{"formula": "initially bare Si(100), with buckled dimers (p(2×2)), after adding 13.5 F per nm²", "case": "one impact of a neutral 50 eV Ar atom, incident along the normal, aimed at a point 0.1 Å from the middle of the widest gap between the top atoms, on a line that passes 1.44 Å from F 0.5 Å below the top and 0.89 Å from Si 3.5 Å below the top, slab at 0 K", "xc": "r2SCAN molecular dynamics", "remark": "the slab is thin for this impact; one trajectory, not a mean", "final E_k(remaining atoms) at t = 548 fs [eV]": 2.89, "ΔE_pot at end of run (548 fs) [eV]": 14.64, "heat carried away to the surrounding material via damping during the entire 548 fs simulation [eV]": 31.53}